Calculated properties

formula & symmetry & system & theory & remark & result \\
\hline
DyAu₂In intermetallic & Fm3̄m & Lu atom occupying a Dy lattice site (LuDy), substituted fraction x = 1/8 & PBEsol & - & maximum local spin moment 4.702 μB \\
LaRh₂P₂ (lanthanum rhodium phosphide) & I4/mmm & - & r2SCAN+SOC & - & DOS within ~0.4 eV of EF 0.383 states/eV per atom \\
TaW₂Mo intermetallic & P4/mmm & Nb atom occupying a Ta lattice site (NbTa), substituted fraction x = 1/8 & r2SCAN & - & DOS within ~0.4 eV of EF 0.409 states/eV per atom \\
YFeAl₄ intermetallic & Pmma & - & PBEsol & - & volume 17 Å3/atom \\
Zr₂V₂C₃N & C2/m & - & r2SCAN & - & DOS within ~0.4 eV of EF 0.396 states/eV per atom \\
TaRh intermetallic & - & (001)-oriented film, ~11 Å slab cut parallel to {0001} of the hexagonal parent structure, with Co occupying the outermost Rh sites & HSE06 & - & DOS within ~0.2 eV of EF 0.657 states/eV per atom \\
two-layer pseudowollastonite (CaSiO₃) & - & Cu atom occupying a Ca lattice site (CuCa) (site 2 of 2), substituted fraction x = 1/6 & DD-r2SCANH & - & theoretical energy gap between occupied and unoccupied states 7.338 eV; total spin magnetic moment of the cell 1 μB; maximum local spin moment 0.857 μB \\
HfTi₂VO₈ (hafnium titanium vanadium oxide) & Immm & (010) facet, film thickness 9.8 Å & SevenNet-l3i5 (machine-learned potential) & - & surface formation energy 0.5 J/m2 \\
GaBiO₄ (gallium bismuth oxide) & Cmmm & (010) facet, film thickness 10.1 Å & PBEsol+D3(BJ) & - & ionization potential 7.6 eV \\
In₂Ga₂P₃Sb & P1 & neutral P vacancy defect (VP) (next to 3 Ga and 1 In), 32-atom supercell & r2SCAN & - & average outward displacement of the defect's nearest neighbors -0.187 Å; largest displacement of a host atom 1.315 Å \\
Ta6Nb & R-3 & - & MS1 & - & DOS within ~0.4 eV of EF 1.352 states/eV per atom \\
Mg₂Hg₂ZnS₅ (magnesium mercury zinc sulfide) & Cm & I atom occupying a S lattice site (IS) (next to 2 Hg, 1 Mg and 1 Zn), substituted fraction x = 1/15 & vdW-DF3-opt1 & - & theoretical widest DOS gap near the Fermi level EF 1.018 eV; theoretical energy gap between occupied and unoccupied states 0.000 eV \\
Pd2SnP & Pnma & - & PBEsol & - & theoretical band-gap energy 0.0 eV \\
PtTeSe₂S₂ & P1 & - & optB88-vdW & doubtful: it includes the strain energy of another functional's geometry & energy of mixing ΔE_mix (reference states: PtTeSe₄ and PtTeS₄, both in space group C2/m) -0.400 meV atom⁻¹ \\
TaRh₂Al intermetallic & P4/mmm & - & r2SCAN & - & volume 14 Å3/atom \\
Hf₂Ti₂SnS₁₀ (hafnium titanium tin sulfide) & - & Te atom occupying a S lattice site (TeS) (next to 1 Sn and 2 Ti) in a sheet, substituted fraction x = 1/30 & PBEsol & - & electron affinity χ 5.6 eV \\
ScMnRh₂ intermetallic & Fm3̄m & (110) facet, film thickness 4.4 Å & PBEsol+SOC & - & net magnetization 1.0 Bohr magnetons per atom \\
ScNb₂Rh₉ intermetallic & P4/mmm & neutral Nb-on-Sc antisite defect (NbSc), 48-atom supercell & HSE06 & - & DOS within ~0.4 eV of EF 0.443 states/eV per atom \\
Pd₄CuAl₃ intermetallic & P4/mmm & neutral Pd-on-Al antisite defect (PdAl) (14-fold site), 32-atom supercell & HSE06 & - & DOS within ~0.4 eV of EF 0.267 states/eV per atom \\
La₂Ir₃Ga intermetallic & R3̄m & Ni atom occupying an Ir lattice site (NiIr), substituted fraction x = 1/12 & BEEF-vdW & - & DOS within ~0.4 eV of EF 0.565 states/eV per atom \\
AgInSn₃ intermetallic & C2/m & - & OFR2 & doubtful: it includes the strain energy of another functional's geometry & formation energy 0.1 eV atom⁻¹ \\
Mg2AgAlS4 & I-42m & Ca substituting for Mg, 1 in 16 & HSE06 & - & cell length a 5.749 Å; c-axis length 10.79 Å; mean distance between the dopant and its 4 nearest neighbours 2.669 Å; relative variation of the volume per atom 1.033 % \\
CaPb₂SnTeS₃ & Pm & - & r2SCAN & - & polycrystalline shear wave velocity 1.906 km s⁻¹; ΘD (elastic) 208.5 K \\
Sc4Ru3Si & - & (110) film, about 9 Å thick (on the ordered crystal's own axes), with Os for the outermost Ru & LDA & - & DOS within ~0.2 eV of EF 0.849 states/eV per atom \\